Computed values

Formula, Case, Functional, Wiberg bond index of the Si–O bond to the leaving group, Charge of the central Si in Knizia's intrinsic atomic orbital scheme [e], IAO charge on the leaving O [e]
third intermediate in the aqueous cleavage of the Si-O bond of Si(OH)2F-OH by HF with H3PO4, "3 further explicit waters, etchant at 1 mol/L, its parts already together, associative path; at this point: adduct", ωB97M-V/SMD//B3LYP-D4, 0.41, 1.99, -0.71